Simulation summary

LaScPd2InGa (P2/m, monoclinic), SL with (m, n) = (1, 1) | r²SCAN | density of states within about 0.4 eV of the Fermi level 0.647 states/eV per atom
LaAuAlGa2 (Imm2, orthorhombic) | r²SCAN | density of states within about 0.4 eV of the Fermi level 0.257 states/eV per atom
ordered Pd2AgZn0.5Hg0.5 (Pmmm, orthorhombic), SL with (m, n) = (3, 3) | r²SCAN | density of states within about 0.4 eV of the Fermi level 0.231 states/eV per atom
Ni2PdPtSi2 (P21/m, monoclinic), SL with (m, n) = (2, 2) | r²SCAN | density of states within about 0.4 eV of the Fermi level 0.185 states/eV per atom
Ta6GaPt (Pm-3, cubic) | vdW-DF-cx | density of states within about 0.4 eV of the Fermi level 1.098 states/eV per atom
BaSrGa6Al2 (P4mm), 1 + 1 superlattice | optB88-vdW | density of states within about 0.4 eV of the Fermi level 0.289 states/eV per atom
ScInTe2 (P-6m2, hexagonal), SL with (m, n) = (4, 4) | GGA-PBEsol | density of states within about 0.4 eV of the Fermi level 0.424 states/eV per atom
YbPdPtPb (P4/mmm, tetragonal), SL with (m, n) = (1, 1) | HSE06 | density of states within about 0.4 eV of the Fermi level 0.442 states/eV per atom
Ba2CuO3 (Immm, orthorhombic) | OFR2 | density of states within about 0.4 eV of the Fermi level 0.124 states/eV per atom
ordered In2Se0.5S0.5 (Amm2, orthorhombic) | r2SCAN+SOC | density of states within about 0.4 eV of the Fermi level 0.239 states/eV per atom
Au2Zn3Cu3 (Pmmm, orthorhombic), SL with (m, n) = (1, 1) | PBEsol+D3(BJ) | density of states within about 0.4 eV of the Fermi level 0.297 states/eV per atom
TiTe (P-6m2, hexagonal) | LDA | density of states within about 0.4 eV of the Fermi level 0.616 states/eV per atom